Calculated properties

Q: What does GGA-PBEsol give for an isolated W adatom at the A-type step (square microfacet) of Mg(0001) (remark: the same calculation in r2SCAN+rVV10 missed its lab check on barriers; the adatom is metastable, as it's lower once it enters or rearranges the surface)?
A: The Ed for hopping along the lower side of the step edge is 0.461 eV.

Q: What does GGA-PBEsol give for an isolated Ru adatom at the A-type step (square microfacet) of Ru(0001), with every third edge site occupied by Mn (remark: the same calculation in r2SCAN+rVV10 missed its lab check on barriers; the added element's arrangement is assumed)?
A: The Ed for hopping along the lower side of the step edge is 1.413 eV, the Ea for step descent by hopping (initial state at the upper step edge) is 0.955 eV, the ΔEES for the hopping mechanism, ETS(descent) − ETS(terrace) is 0.395 eV, the Eex for descent of the step (from the upper edge) is 0.389 eV and the EES (exchange), descent saddle relative to terrace saddle is -0.171 eV.

Task: estimate the r²SCAN+rVV10 result for a single Pd adatom at a B step (with a triangular microfacet) of Ir(111) (remark: this method missed its lab check on barriers).
Answer: Ed for hopping along the lower side of the step edge 0.652 eV

Q: What does r²SCAN+rVV10 give for a lone W adatom on stepped Pd(111) at the B step (triangular microfacet) (remark: this method missed its lab check on barriers; the adatom is metastable, as it's lower once it enters or rearranges the surface; it may sink or react before it hops; the slab's magnetism may be an artefact)?
A: The Ed for hopping along the lower side of the step edge is 0.327 eV.

Task: estimate the RPBE result for a single Au adatom at a close-packed step of V(110) (remark: the same calculation in r2SCAN+rVV10 missed its lab check on barriers).
Answer: Ed for hopping along the lower side of the step edge 0.261 eV